With r2SCAN, we obtain for CuMg30AlO32 (P4/mmm) a magnetic moment of 0.00 μ_B/atom.